Calculated properties

rev-vdW-DF2 run on decomposition of adsorbed cyclo[CH2CH2CH2CHCHCH] to adsorbed 1,3-cyclohexadiene and adsorbed H on Rh(211), chd: 1,3-cyclohexadiene (remark: not checked against measurements) finished: reaction energy relative to isolated adsorbed species, without coadsorbate interactions = -0.35 eV
RPBE//rev-vdW-DF2 run on dissociation of adsorbed CHCHO into adsorbed CHCO and H on Mo(111) (remark: not checked against measurements) finished: reaction energy relative to isolated adsorbed species, without coadsorbate interactions = -0.21 eV
RPBE//rev-vdW-DF2 run on reaction Ir(CH3)(CO)3* + H* → Ir(CO)3* + CH4* on the Al/Ir-terminated IrAl(110) surface (remark: this method puts whole depositions too far uphill) finished: reaction energy relative to isolated adsorbed species, without coadsorbate interactions = -0.41 eV
optB88-vdW//r²SCAN+rVV10 run on bare tungsten(110), reaction ZrCl4 → ZrCl3* + Cl* at a full inhibitor layer of butanethiol (bound by BuSH → C4H9* + S* + ½ H2; 2.7 per nm²), less one molecule per cell,, 1.48 nm² cell (remark: not checked against measurements) finished: energy of the adsorbed products relative to the separated reactants = -2.19 eV
r²SCAN+rVV10//rev-vdW-DF2 run on decomposition of SiHOCH(CH3)2* into CH3CH(CH3)O* + SiH* on the Si-terminated (021) facet of TiSi2 in the C49 structure (cell axes a < c < b) (remark: not checked against measurements; the surface itself rearranges) finished: reaction energy relative to isolated adsorbed species, without coadsorbate interactions = -0.98 eV
optB88-vdW//rev-vdW-DF2 run on surface reaction CH3C(C)C(CH3)CHO* + O* ⟶ CH3C(C)C(CH3)CO* + OH* on the Ru(10-15) slab (remark: not checked against measurements) finished: reaction energy relative to isolated adsorbed species, without coadsorbate interactions = -0.03 eV
rev-vdW-DF2//r²SCAN+rVV10 run on otherwise H-passivated Si(001)-2×1 surface with rebonded SB steps, reaction Ge2H6(g) → GeH3* + GeH3* (dissociative adsorption) at two neighbouring rebonded atoms at a step's foot (bare Si and bare Si), 4.73 nm² cell (remark: not checked against measurements; other bonds change too; the product isn't quite the equation's) finished: reaction energy relative to the separated reactants = -1.53 eV
optB88-vdW//r²SCAN+rVV10 run on amorphous WO3 with 4.1 OH per nm² (a model of tungsten's native oxide), reaction RuCpEt(CO)2 → Ru(C5H5)Et(CO)* + CO (RuCpEt(CO)2 = dicarbonyl(cyclopentadienyl)(ethyl)ruthenium), 1.46 nm² cell (remark: not checked against measurements; may be too low, as electrons probably enter the slab's coarsely sampled conduction band; one patch of a glass that a learned potential made) finished: energy of the adsorbed products relative to the separated reactants = 0.56 eV, ΔE_rxn (separated reactants → separated products) = 0.76 eV, desorption energy E_des of the gas-phase product = 0.20 eV